ZrK₂F₄Br₂ (I4/mmm) by r2SCAN (remark: doubtful) → conduction-band effective mass 4.69 m₀
ZrTeFI (R3m) by LDA → conduction-band effective mass 0.92 m₀
SrLa2SnO6 (R3), -1% biaxial strain in the (0001) plane by r2SCAN → conduction-band effective mass 0.56 m₀
FrK2NbO4 (I-42m), +1.5% shear strain between [110] and [001] by PBEsol → conduction-band effective mass 0.51 m₀
BiSrCs (P4/nmm) by HLE16 → conduction-band effective mass 0.26 m₀
PbTi2SnO6 (Amm2), -1% uniaxial strain along [100] by HSE06 (remark: doubtful) → conduction-band effective mass 1.28 m₀
ZrTiPd2Si2 (R3m), +1.6% biaxial strain in the (11-20) plane by PBEsol (remark: doubtful) → conduction-band effective mass 1.01 m₀
In₃YLa₂Se₆ (C2/m) by MVS → conduction-band effective mass 0.81 m₀